Calculations on O migration along the fcc Ir Σ11 (113)[11̄0] symmetric tilt GB with r²SCAN (remark: this method missed its lab check) yield an energy change on segregation from the lowest-energy site in bulk Ir (negative if energetically favourable) of -0.61 eV.